monoclinic ZrO2 in P21/c, La on Zr's site next to Y on Zr's site, charge -1, spin 1/2, about C1 symmetry, nucleus: Zr with 7 O at 2.02 to 2.37 Å, 2.08 Å from the atom with the most spin | r2SCAN on HSE06 geometries (remark: this charge is never the stable one; the isotropic part lacks core polarization; in a test radical the isotropic part was over 25% off the all-electron value) | axial ⁹¹Zr hyperfine coupling b (A∥ = a + 2b) -1.15 MHz
HfZrO4 in Pc, Al on Hf's site next to Ta on Hf's site, polar orthorhombic phase, Hf and Zr in alternate (001) planes, charge +1, spin 1/2, about C1 symmetry, nucleus: Zr with 7 O at 2.01 to 2.37 Å, 2.37 Å from the atom with the most spin | DD-PBE0 on HSE06 geometries (remark: the isotropic part lacks core polarization) | axial ⁹¹Zr hyperfine coupling b (A∥ = a + 2b) -0.50 MHz
zircon (ZrSiO₄), complex of fluorine on the oxygen site and phosphorus on the silicon site, charge -1, spin 1/2, about C1 symmetry, nucleus: Zr with 7 O at 2.14 to 2.33 Å and 1 F at 2.18 Å, with the most spin | PBEsol on HSE06 geometries (remark: hardly checked against measurements for such a metal; this charge is never the stable one; the orbital term is left out, and may be large; the isotropic part lacks core polarization) | axial ⁹¹Zr hyperfine coupling b (A∥ = a + 2b) 10.2 MHz
monoclinic hafnia, complex of zirconium on the hafnium site and the oxygen vacancy, charge +1, spin 1/2, on the O site with 3 Hf at a mean 2.08 Å, about C1 symmetry, nucleus: Zr with 6 O at 2.03 to 2.24 Å, part of the defect and with the most spin | DD-PBE0 on HSE06 geometries (remark: the isotropic part lacks core polarization) | axial ⁹¹Zr hyperfine coupling b (A∥ = a + 2b) -14.6 MHz
low quartz (silica), complex of carbon on the silicon site and zirconium on the silicon site, charge -1, spin 1/2, about C1 symmetry, nucleus: Zr with 5 O at 1.94 to 2.13 Å, part of the defect, 3.04 Å from the atom with the most spin | hybrid DFT (HSE06) (remark: a lower, rearranged state exists; the isotropic part lacks core polarization) | axial ⁹¹Zr hyperfine coupling b (A∥ = a + 2b) -3.09 MHz
α-Al2O3 in R-3c, Ca on Al's site next to Zr on Al's site, charge +1, spin 1/2, about C1 symmetry, nucleus: Zr with 6 O at 2.01 to 2.09 Å, part of the defect, 5.37 Å from the atom with the most spin | r2SCAN on HSE06 geometries (remark: the isotropic part lacks core polarization; in a test radical the isotropic part was over 25% off the all-electron value) | axial ⁹¹Zr hyperfine coupling b (A∥ = a + 2b) -0.06 MHz
magnesium oxide in Fm-3m, No. 225, zirconium on the magnesium site, charge 0, spin 1, about D4h symmetry, nucleus: Zr with 6 O at 2.21 to 2.28 Å, part of the defect and with the most spin | r2SCAN on HSE06 geometries (remark: hardly checked against measurements for such a metal; the orbital term is left out, and may be large; the isotropic part lacks core polarization; in a test radical the isotropic part was over 25% off the all-electron value) | axial ⁹¹Zr hyperfine coupling b (A∥ = a + 2b) -9.32 MHz